{"formula": "hydroxylated m-ZrO2 (001) surface, bridging OH density 7.5 nm⁻², following replacement of 1.9 OH nm⁻² by Br", "case": "lateral cell area of 1.07 nm²", "xc": "r2SCAN+rVV10", "remark": "from a provisional projection", "pre-modification mean ICOHP of the back bonds to O that survive, at surface Zr that becomes bonded to 1 added Br [eV]": -4.44, "⟨ICOHP⟩ of intact Zr–O backbonds, after modification, surface Zr with 1 added Br [eV]": -4.34}
{"formula": "initially clean amorphous InGaZnO4 after adsorption of 12.0 HCl/nm²", "case": "lateral cell area of 1.16 nm²", "xc": "r2SCAN+rVV10", "remark": "a rebuilt layer, which a real surface needn't reach; from a provisional projection; one patch of a glass that a learned potential made", "pre-modification mean ICOHP of the back bonds to O that survive, at surface In that becomes bonded to 1 added Cl [eV]": -4.25}
{"formula": "initially bare m-WO3(001) after adsorption of 0.9 HCl/nm²", "case": "lateral cell area of 1.08 nm²", "xc": "r2SCAN+rVV10", "remark": "from a provisional projection", "pre-modification mean ICOHP of the back bonds to O that survive, at surface W that becomes bonded to 1 added Cl [eV]": -7.78, "⟨ICOHP⟩ of intact W–O backbonds, after modification, surface W with 1 added Cl [eV]": -7.30}
{"formula": "initially bare α-MoO3(010), after replacing 3.1 O per nm² by 2 Cl each", "case": "1.29 nm² cell", "xc": "r2SCAN+rVV10", "remark": "a rebuilt layer, which a real surface needn't reach; from a provisional projection; the slab may be too thin", "mean pre-modification ICOHP of the unbroken back bonds to O for a lifted surface Mo atom that binds 3 added Cl [eV]": -2.73, "mean ICOHP per surviving Mo–O back bond on the modified surface (lifted surface Mo bonded to 3 of the added Cl atoms) [eV]": -5.76}